Simulation summary

According to r2SCAN+rVV10 with HSE06 band edges, orthorhombic Ba2ZnAs2(010)/scheelite HfGeO4(001) has a band offset VBM(Ba2ZnAs2) − VBM(HfGeO4) of 4.81 eV and a band offset CBM(Ba2ZnAs2) − CBM(HfGeO4) of -0.315 eV.
At the r2SCAN+rVV10 with HSE06 band edges level, Fm-3m KH(100) on C2221 BaNb2O6(021) shows a band offset VBM(KH) − VBM(BaNb2O6) of 2.25 eV and a band offset CBM(KH) − CBM(BaNb2O6) of 2.41 eV.
According to r2SCAN+rVV10 with HSE06 band edges, palmierite-type Ba3V2O8(01-12)/cubic Si(100), fit 2 has a band offset VBM(Ba3V2O8) − VBM(Si) of -3.59 eV and a band offset CBM(Ba3V2O8) − CBM(Si) of 0.639 eV.
According to r2SCAN+rVV10 with HSE06 band edges, cubic CdTe(110)/orthorhombic MgB7(011) has a band offset VBM(CdTe) − VBM(MgB7) of -0.380 eV and a band offset CBM(CdTe) − CBM(MgB7) of -1.24 eV.
At the r2SCAN+rVV10 with HSE06 band edges level, rhombohedral NaInS2(10-11)/orthorhombic InS(010) shows a band offset VBM(NaInS2) − VBM(InS) of -0.651 eV and a band offset CBM(NaInS2) − CBM(InS) of 0.266 eV.
At the r2SCAN+rVV10 with HSE06 band edges level, wolframite-type InNbO4(11-1)/orthorhombic CaBr2(100) shows a band offset VBM(InNbO4) − VBM(CaBr2) of -1.20 eV and a band offset CBM(InNbO4) − CBM(CaBr2) of -2.21 eV.
At the r2SCAN+rVV10 with HSE06 band edges level, cubic BP(110)/orthorhombic MgB4(101) shows a band offset VBM(BP) − VBM(MgB4) of -0.877 eV and a band offset CBM(BP) − CBM(MgB4) of 0.399 eV.
According to r2SCAN+rVV10 with HSE06 band edges, monoclinic ZnSiO3(100)/trigonal SrGeTeO6(11-20), fit 2 has a band offset VBM(ZnSiO3) − VBM(SrGeTeO6) of 0.791 eV and a band offset CBM(ZnSiO3) − CBM(SrGeTeO6) of 1.09 eV.
According to r2SCAN+rVV10 with HSE06 band edges, cubic PbS(100)/orthorhombic RuSb2(101) has a band offset VBM(PbS) − VBM(RuSb2) of -0.370 eV and a band offset CBM(PbS) − CBM(RuSb2) of -0.449 eV.
According to r2SCAN+rVV10 with HSE06 band edges, tetragonal CaHCl(001)/GaSe(0001) [P6_3/mmc] has a band offset VBM(CaHCl) − VBM(GaSe) of -1.85 eV and a band offset CBM(CaHCl) − CBM(GaSe) of 1.28 eV.
At the r2SCAN+rVV10 with HSE06 band edges level, cubic NaCl(100)/monoclinic TaON(111) shows a band offset VBM(NaCl) − VBM(TaON) of -1.12 eV and a band offset CBM(NaCl) − CBM(TaON) of 2.49 eV.
According to r2SCAN+rVV10 with HSE06 band edges, t-ZrO2(001)/B1 MgO(100) has a band offset VBM(ZrO2) − VBM(MgO) of -1.14 eV and a band offset CBM(ZrO2) − CBM(MgO) of -2.14 eV.